DFT results

## CsRbAu6Se4 [Cm]
SevenNet-l3i5 (machine-learned potential) results
bulk elastic modulus: 31 GPa

## RbLiPtF₆ [P312, No. 149]
SevenNet-0 (machine-learned potential) results
bulk elastic modulus: 26 GPa

## HfNbSe₂Te₂ [Cm, No. 8]
rVV10 results
bulk elastic modulus: 34 GPa

## Mo₅V₃ [Cmmm, No. 65]
MACE-MPA-0 (machine-learned potential) results
bulk elastic modulus: 283 GPa

## Lu₂CrAlO₆ [P4/mmm, No. 123]
CHGNet 0.3.0 (machine-learned potential) results
remark: not the ground state
bulk elastic modulus: 195 GPa

## CdHg2ZnTe4 [R3m]
PET-MAD-S 1.6 (machine-learned potential) results
bulk elastic modulus: 41 GPa

## Ba4Ge [I4/m]
GGA-PBEsol results
bulk elastic modulus: 13 GPa

## nickel [R-3m, No. 166]
EAM (force field) results
bulk elastic modulus: 164 GPa
observed: Ni (fcc, Fm-3m): bulk modulus = 176 GPa (polycrystal)

## Hf₅AlRh₄ [P4/mmm, No. 123]
PET-OMat-S (machine-learned potential) results
bulk elastic modulus: 156 GPa

## Ag₄Pt₄Bi [I4/mmm, No. 139]
GGA-PBEsol results
bulk elastic modulus: 159 GPa

## KAcFeH₆ [P3m1, No. 156]
r²SCAN results
bulk elastic modulus: 39 GPa

## Sr₂CdSeO₆ [Fm-3m, No. 225]
SevenNet-0 (machine-learned potential) results
bulk elastic modulus: 115 GPa

## Mn₂PtNiN [P4/mmm, No. 123], at 10 GPa
SevenNet-0 (machine-learned potential) results
bulk elastic modulus: 178 GPa

## BaSrLi2S2F2 [P4mm]
GGA-PBEsol results
bulk elastic modulus: 51 GPa

## CuInNiSn2 [P3m1]
MACE-MPA-0 (machine-learned potential) results
bulk elastic modulus: 68 GPa

## Lu₃In₅ [Cmmm, No. 65]
GGA-PBEsol results
bulk elastic modulus: 66 GPa

## BeZn₂SSe₂ [Imm2, No. 44]
GGA-PBEsol results
bulk elastic modulus: 74 GPa

## CaInBr₃ [R3m, No. 160]
GGA-PBEsol results
bulk elastic modulus: 18 GPa

## MgNiO₂ [P4/mmm, No. 123]
MACE-MPA-0 (machine-learned potential) results
bulk elastic modulus: 166 GPa

## Sn5SSe4 [I4/m]
PET-OMat-S (machine-learned potential) results
bulk elastic modulus: 49 GPa

## Sc₄PtAg₂Ga [R-3m, No. 166]
GGA-PBEsol results
bulk elastic modulus: 104 GPa

## CaPdPO6 [P312]
r²SCAN results
bulk elastic modulus: 131 GPa

## RuPd₈ [I4/mmm, No. 139]
r²SCAN results
bulk elastic modulus: 185 GPa

## Ca₂YTe₃ [P-3m1, No. 164]
HISS results
bulk elastic modulus: 48 GPa